DFT results

1. gaseous La(dmap)3, dmap: 1-dimethylamino-2-propoxo: PBE0-D3(BJ) μ 2.90 D, highest occupied molecular orbital (HOMO) energy -6.06 eV, computed HOMO-LUMO separation 5.72 eV, zero-point energy (ZPE) 1350.2 kJ mol⁻¹, molar entropy under standard conditions of pressure, 298 K 775 J/(mol K), harmonic vibrational frequency of the most intense IR band 2982 cm-1
2. gaseous RuH(OSi(OH)(OSiH3)2)(chd)(CO)2, chd: 1,3-cyclohexadiene: ωB97X-V molecular dipole moment 2.98 D
3. gaseous BiI3: PBE0-D3(BJ) μ 2.49 D, highest occupied molecular orbital (HOMO) energy -7.61 eV, computed HOMO-LUMO separation 4.62 eV, zero-point energy (ZPE) 4.0 kJ mol⁻¹, molar entropy under standard conditions of pressure, 298 K 396 J/(mol K), harmonic vibrational frequency of the most intense IR band 170 cm-1
4. gaseous [Hf(SiH3)4]2: PBE0-D3(BJ) μ 4.06 D, highest occupied molecular orbital (HOMO) energy -5.87 eV, computed HOMO-LUMO separation 2.83 eV, zero-point energy (ZPE) 524.2 kJ mol⁻¹, molar entropy under standard conditions of pressure, 298 K 675 J/(mol K), harmonic vibrational frequency of the most intense IR band 839 cm-1
5. gaseous BH2Et, name: ethylborane: ωB97M-V without VV10//ωB97X-D3(BJ) molecular dipole moment 0.66 D
6. gaseous PtMe2, name: dimethylplatinum: ωB97M-V without VV10//ωB97X-D3(BJ) molecular dipole moment 0.43 D
7. gaseous ZrCpBr2, name: dibromo(cyclopentadienyl)zirconium: ωB97M-V without VV10//ωB97X-D3(BJ) molecular dipole moment 3.67 D
8. gaseous Al2(mmp)2Cl4, from the crystal with space group P21/c, 2 formula units per primitive cell, hypothetical packing copied from the Ga analogue: rev-vdW-DF2 molecular dipole moment 0.00 D, mean Al–Cl bond distance 2.158 Å, mean Al–O bond distance 1.929 Å
9. gaseous MoO2: PBE0-D3(BJ) permanent dipole moment 4.49 D, highest occupied molecular orbital energy -6.67 eV, computed HOMO/LUMO gap, ΔE(H-L) 3.11 eV, zero-point energy (ZPE) 13.7 kJ mol⁻¹, molar entropy in the standard state at 298 K 276 J/(mol K)
10. gaseous GeH: PBE0-D3(BJ) μ 0.19 D, highest occupied molecular orbital (HOMO) energy -5.31 eV, computed HOMO-LUMO separation 2.12 eV, zero-point energy (ZPE) 11.3 kJ mol⁻¹, molar entropy under standard conditions of pressure, 298 K 206 J/(mol K), harmonic vibrational frequency of the most intense IR band 1886 cm-1
11. gaseous Ga(GeH3)Cl2: PBE0-D3(BJ) μ 2.84 D, highest occupied molecular orbital (HOMO) energy -8.37 eV, computed HOMO-LUMO separation 6.45 eV, zero-point energy (ZPE) 67.7 kJ mol⁻¹, molar entropy under standard conditions of pressure, 298 K 384 J/(mol K), harmonic vibrational frequency of the most intense IR band 772 cm-1
12. gaseous Mg(C2H12B2N)2(thf) (C2H12B2N has SMILES [BH3-][N+]([BH3-])(C)C), from the crystal with space group Cc, 2 formula units per primitive cell: rev-vdW-DF2 molecular dipole moment 3.93 D, mean Mg–O bond distance 2.070 Å, mean Mg–B bond distance 2.510 Å